Computed values

| formula | case | theory | remark | result |
|---|---|---|---|---|
| bare α-SiO2 (quartz) (0001), siloxane-closed | one impact of a neutral 50 eV Ar atom, θ = 0° from the surface normal, impact parameter b = 1.66 Å (O, top layer) and 1.59 Å (O, depth 0.2 Å), T_slab = 0 K, depth = 0 at the topmost host atom, negative above | r2SCAN molecular dynamics | one trajectory, not a mean | projectile depth position (t = 0.8 fs) -2.87 Å; projectile depth position (t = 5 fs) -2.22 Å; projectile depth position (t = 9.2 fs) -1.57 Å; projectile depth position (t = 13.5 fs) -0.92 Å; projectile depth position (t = 18.2 fs) -0.28 Å; projectile depth position (t = 23.3 fs) 0.36 Å |
| fluorinated monoclinic HfO2(-111), with 18.3 F per nm² | one impact of a neutral 25 eV He atom, incident along the normal, on a line that passes 1.14 Å from F 1.0 Å above the top and 1.30 Å from Hf 0.5 Å below the top, slab at 0 K, depths below the host's highest atom, negative above it | r2SCAN molecular dynamics | the slab is thin for this impact; one trajectory, not a mean | projectile depth position (t = 0.4 fs) -3.50 Å; projectile depth position (t = 2.2 fs) -2.85 Å; projectile depth position (t = 4.1 fs) -2.20 Å; projectile depth position (t = 6.1 fs) -1.56 Å; projectile depth position (t = 8.1 fs) -0.92 Å; projectile depth position (t = 10.2 fs) -0.32 Å |